DFT results

When surface-bound AlH2(MeNC(Me)NMe) on Rh(111) (Me-amd: N,N'-dimethylacetamidinate) is calculated with rev-vdW-DF2 (remark: this method missed its lab check; a bond is so stretched that an adsorbate may be little more than its pieces; some starts fell apart, so it may be short-lived), the ΔE_ads (negative for stable adsorption) is -3.66 eV and the formation energy taking Al(s), CH4(g), NH3(g) and H2(g) as the reference states is 0.45 eV.
We ran r2SCAN+rVV10 on a slab model of the orthorhombic Pca21 HfO2 (001) surface (free-standing, 6 cation layers) (26 Å² surface cell with 2 F⁻ attached to the positive face and F on 2 of the negative face's O sites, polar along [001], faces identified by polarization as cut) (remark: not checked against measurements; the film left that phase as it relaxed, and what it became depends on the search) and found that its mean Bader charge of the cations in cation layer 1 from the face the polarization points toward is 2.68 e, its mean Bader charge of the cations in cation layer 2 from the face the polarization points toward is 2.65 e, its mean Bader charge of the cations in cation layer 3 from the face the polarization points toward is 2.65 e, its mean Bader charge of the cations in cation layer 4 from the face the polarization points toward is 2.65 e, its mean Bader charge of the cations in cation layer 5 from the face the polarization points toward is 2.65 e and its mean Bader charge of the cations in cation layer 6 from the face the polarization points toward is 2.68 e.
We ran HISS on H_i in a-In-Ga-Zn-O (In:Ga:Zn = 3:1:1) (N = 168 atoms, sample 3) (remark: a learned potential made the glass; the activation energy is too high, to judge by measurements; corrected for the glass's own relaxation) and found that its percolation barrier for migration, referenced to the deepest site, charge +1 is 1.64 eV.
When the gas-phase electron-impact dissociative ionization e + WCl3Br2 → WCl2Br2⁺ + Cl + 2e is calculated with r2SCAN-D4//ωB97X-D3(BJ) (remark: not checked against measurements), the thermochemical threshold at 0 K is 10.65 eV.